Computed values

## Nb3WS8 (Cm), neutral missing S atom (v_S) (site 7 of 8), 36-atom cell
HISS+SOC results
density of electronic states g(E) within roughly 0.4 eV on either side of the Fermi level: 0.384 states/eV per atom

## Ca3Au4Zn2In2 (P-3m1), neutral Au on the In site (Au_In), 33-atom cell
PBEsol results
density of electronic states g(E) within roughly 0.4 eV on either side of the Fermi level: 0.480 states/eV per atom

## Nb5Co6Pt (Immm)
PBEsol results
density of electronic states g(E) within roughly 0.4 eV on either side of the Fermi level: 1.096 states/eV per atom

## MnPd6Al (P4/mmm)
r2SCAN results
density of electronic states g(E) within roughly 0.4 eV on either side of the Fermi level: 0.743 states/eV per atom
spin polarisation near the Fermi level: -4.36 %
largest local spin magnetic moment μ_spin: 4.225 μ_B

## MgLa2InN (P4/mmm), neutral missing Mg atom (v_Mg), 30-atom cell
r2SCAN+D3(BJ)-ATM results
density of electronic states g(E) within roughly 0.4 eV on either side of the Fermi level: 0.478 states/eV per atom

## RhPdIn2 (P4/mmm), Sn-for-In substitution (Sn_In), 1 in 16
PBEsol results
density of electronic states g(E) within roughly 0.4 eV on either side of the Fermi level: 0.470 states/eV per atom

## Ti3CN2 (P4/nmm), neutral missing C atom (v_C), 48-atom cell
HISS results
density of electronic states g(E) within roughly 0.4 eV on either side of the Fermi level: 0.269 states/eV per atom

## Ti10CuSb5 (C2), neutral Ti vacancy (6-fold site), 32-atom cell
r2SCAN+D3(BJ)-ATM results
density of electronic states g(E) within roughly 0.4 eV on either side of the Fermi level: 0.914 states/eV per atom

## ScZr2InN (P4/mmm), neutral Sc on the Zr site (Sc_Zr), 30-atom cell
PBEsol results
density of electronic states g(E) within roughly 0.4 eV on either side of the Fermi level: 0.613 states/eV per atom

## Ni2AuGa (P4/mmm), Pb-for-Ga substitution (Pb_Ga), 1 in 8
r2SCAN results
remark: doubtful: the average over energy may be far from the value at the Fermi level itself, and can even change the other way
density of electronic states g(E) within roughly 0.4 eV on either side of the Fermi level: 0.452 states/eV per atom

## Nb4ZnAlC2 (P-6m2), neutral Zn on the C site (Zn_C), 32-atom cell
HSEsol results
density of electronic states g(E) within roughly 0.4 eV on either side of the Fermi level: 0.355 states/eV per atom

## Pt7Cu2 (P-31m), Ag-for-Cu substitution (Ag_Cu), 1 in 6
PBEsol results
density of electronic states g(E) within roughly 0.4 eV on either side of the Fermi level: 1.100 states/eV per atom

## HfNbMo2N4 (P3m1), neutral Nb on the Hf site (Nb_Hf), 32-atom cell
PBEsol results
density of electronic states g(E) within roughly 0.4 eV on either side of the Fermi level: 0.472 states/eV per atom

## BaNb4O6 (P4/mmm), Ca substituting for Ba, 1 in 4
PBEsol results
density of electronic states g(E) within roughly 0.4 eV on either side of the Fermi level: 0.270 states/eV per atom

## CaLa3Te4 (Cmmm), neutral Te vacancy (next to 1 Ca and 5 La), 32-atom cell
HSE06 results
density of electronic states g(E) within roughly 0.4 eV on either side of the Fermi level: 0.474 states/eV per atom

## Zr4GaN2S (P-6m2), Bi-for-Zr substitution (Bi_Zr) (site 2 of 2), 1 in 16
HSEsol results
density of electronic states g(E) within roughly 0.4 eV on either side of the Fermi level: 0.300 states/eV per atom

## In5N2As2Sb (Cm), neutral missing N atom (v_N) (site 1 of 2), 30-atom cell
LDA results
density of electronic states g(E) within roughly 0.4 eV on either side of the Fermi level: 0.248 states/eV per atom

## Ca3Au8Si3 (P-1), Ag-for-Au substitution (Ag_Au) (site 4 of 4), 1 in 16
OFR2 results
density of electronic states g(E) within roughly 0.4 eV on either side of the Fermi level: 0.360 states/eV per atom

## ruthenium monoboride (P-6m2), vanadium-for-Ru substitution, 1 in 18
PBEsol results
density of electronic states g(E) within roughly 0.4 eV on either side of the Fermi level: 0.353 states/eV per atom

## In2GaAs2Sb (P-3m1), Al-for-Ga substitution (Al_Ga), 1 in 4
HSE03 results
density of electronic states g(E) within roughly 0.4 eV on either side of the Fermi level: 0.397 states/eV per atom

## Fe5Co3B8 (Pmm2)
AM05 results
density of electronic states g(E) within roughly 0.4 eV on either side of the Fermi level: 0.735 states/eV per atom
spin polarisation near the Fermi level: -31.32 %
largest local spin magnetic moment μ_spin: 1.198 μ_B

## La2Pd4AuSb3 (C222)
MS0 results
density of electronic states g(E) within roughly 0.4 eV on either side of the Fermi level: 0.427 states/eV per atom

## V3RhAu (I4mm)
vdW-DF3-opt2 results
density of electronic states g(E) within roughly 0.4 eV on either side of the Fermi level: 0.905 states/eV per atom

## 1T-TiTe2 (P-3m1), Al substituting for Ti, 1 in 9
r2SCAN+SOC results
density of electronic states g(E) within roughly 0.4 eV on either side of the Fermi level: 0.415 states/eV per atom

## LaAl2Si2 (Fmmm)
HSE06 results
density of electronic states g(E) within roughly 0.4 eV on either side of the Fermi level: 0.440 states/eV per atom

## Nb3Au (Pm-3n), Ge-for-Au substitution (Ge_Au), 1 in 8
PBEsol results
density of electronic states g(E) within roughly 0.4 eV on either side of the Fermi level: 1.119 states/eV per atom

## V6RhCu (Pm-3), neutral C interstitial (C_i), 32-atom cell
r2SCAN+D3(BJ) results
density of electronic states g(E) within roughly 0.4 eV on either side of the Fermi level: 0.992 states/eV per atom

## TaNb2MoGe8 (Pm), neutral missing Ge atom (v_Ge) (site 8 of 8), 24-atom cell
SG4 results
density of electronic states g(E) within roughly 0.4 eV on either side of the Fermi level: 0.546 states/eV per atom

## Zr4AlN2 (Cmcm), P substituting for N, 25% P
r2SCAN+D3(BJ) results
density of electronic states g(E) within roughly 0.4 eV on either side of the Fermi level: 0.392 states/eV per atom

## Y2Ni4GeSb3 (C222), Pd-for-Ni substitution (Pd_Ni) (site 2 of 3), 1 in 12
r2SCAN results
density of electronic states g(E) within roughly 0.4 eV on either side of the Fermi level: 0.433 states/eV per atom

## δ-AuSn
r2SCAN+D3(BJ)-ATM results
density of electronic states g(E) within roughly 0.4 eV on either side of the Fermi level: 0.315 states/eV per atom

## Sc2PTe2, Cl-for-Te substitution (Cl_Te) in a sheet, 12.5% Cl
PBEsol results
density of electronic states g(E) within roughly 0.4 eV on either side of the Fermi level: 0.436 states/eV per atom